[PET-OMAD-S (machine-learned potential)] Ag3CuIn [Pnma]: V/N = 17 Å³ per atom
[PET-OMat-S (machine-learned potential)] Ba5AuAg4 [P4/mmm], neutral Ba-on-Au antisite, 40-atom cell, from the pure elements: E_form = 2.5 eV
[PET-MAD-S 1.6 (machine-learned potential)] Ag3GeS4 [Pmn21]: VRH shear modulus G = 7.41 GPa, E_VRH = 21.12 GPa, Poisson's ratio from the Hill-averaged bulk and shear moduli = 0.425, polycrystalline P-wave velocity = 3.429 km s⁻¹, transverse sound velocity vt of the polycrystalline aggregate = 1.235 km s⁻¹, ΘD (elastic) = 148.1 K
[PBEsol] RhAlIn2 [Pnma] (remark: doubtful): unit-cell parameter b = 8.270 Å, lattice parameter c = 5.367 Å
[r²SCAN] HgZn3Te4 [Cm], (010) surface, 6.5 Å film: electron affinity χ = 3.6 eV
[MACE-MPA-0 (machine-learned potential)] MoRh3Al2 [P4/mmm]: VRH shear modulus G = 120.1 GPa, E_VRH = 306.6 GPa, elastic stiffness c11 = 407.4 GPa, elastic stiffness c12 = 128.1 GPa, elastic stiffness c13 = 167.0 GPa, elastic stiffness c33 = 324.6 GPa
[PET-OMat-S (machine-learned potential)] Bi2Te3-type indium(III) telluride, gallium substituting for indium, 1 in 14 (remark: doubtful: it includes the strain energy of another functional's geometry): substitution energy = 0.3 eV
[PBEsol+DMFT] Mn2CoGa [F-43m], platinum substituting for cobalt, 1 in 8: highest long-lived on-site d-electron moment in the paramagnetic (PM) phase = 3.356 Bohr magnetons, maximum short-time (τ = 0) d-shell moment = 3.561 Bohr magnetons
[HSE06] Fe2CoNi3(010) surface [Cmmm], 15.7 Å film: mean density of states in a window of roughly ±0.2 eV centred on EF = 0.320 states/eV per atom, spin polarisation near the Fermi level = -42.72 %, maximum site-projected spin moment = 3.381 Bohr magnetons
[PBEsol] FeAl [Pm-3m], Mo substituting for Fe, 1 in 16: substitution energy = 1.4 eV
[PBEsol] AgZn2GaS4 [I-42m]: compression modulus = 76 GPa
[PBEsol+DMFT] FeGaAl [I4mm], neutral Fe vacancy, 27-atom cell: highest long-lived on-site d-electron moment in the paramagnetic (PM) phase = 0.221 Bohr magnetons, maximum short-time (τ = 0) d-shell moment = 1.662 Bohr magnetons
[HSE12s] Cu2GeSeTe2(100) surface [Imm2], 4.2 Å film (remark: doubtful: this k-mesh is coarse for a metal): electron affinity χ = 3.9 eV
[GAM] SrPd6Sb4 [P-6m2]: mean density of states in a window of roughly ±0.4 eV centred on EF = 0.493 states/eV per atom
[HISS+SOC] Rb2SnZn2Te4(010) surface [C2/m], 6.7 Å film: electron affinity χ = 1.8 eV
[PBEsol] UCoGe [Pnma]: mean density of states in a window of roughly ±0.4 eV centred on EF = 1.611 states/eV per atom, spin polarisation near the Fermi level = 42.04 %, maximum site-projected spin moment = 1.034 Bohr magnetons
[HSE06] Hf3Se4(110) surface [C2/m], 13.7 Å film: mean density of states in a window of roughly ±0.2 eV centred on EF = 0.325 states/eV per atom
[HSE06] CsPtF6(11-20) surface [R-3m], 8.0 Å film: calculated energy band gap = 0.0 eV
[rMS-RPBEl] K2FeO6I [Fm-3m], neutral iron antisite on the iodine site, 40-atom cell (remark: not the ground state): calculated E_gap (HOMO-LUMO) = 0.000 eV
[r²SCAN] Ni2CuAl(100) surface [I4/mmm], 9.3 Å film: mean density of states in a window of roughly ±0.2 eV centred on EF = 0.426 states/eV per atom
[r2SCAN+D3(BJ)] TiSTe [R-3m], 2D slab, 2 layers (remark: doubtful): work function φ = 5.1 eV
[r2SCAN+SOC] Ti3TaC2N2(11-20) surface [R-3m], 6.1 Å film (remark: doubtful: it includes the strain energy of another functional's geometry): surface energy σ = 3.3 J/m^2
[r2SCAN+rVV10] BaPdO3(11-20) surface [P6_3mc], 5.7 Å film: valence band maximum below the vacuum level = 4.9 eV
[r²SCAN] La2TiIr4P3 [P-4m2], neutral titanium antisite on the iridium site (site 3 of 3), 30-atom cell, from the pure elements: E_form = 3.1 eV